DFT results

When cubic TbPo (Fm-3m) is calculated with r²SCAN+rVV10, the lightness in the CIE L*a*b* color space is 53, the CIELAB a* is 23, the b* value is 1 and the C* (CIELAB color) is 24.